According to vdW-DF2, CO on a (2×2)-O overlayer at fcc hollows on Ir(111), θ_O = 1/4 ML (non-dissociative adsorption, θ = 0.98 nm⁻²) has a shortest bond from adsorbate C to surface Ir of 1.88 Å.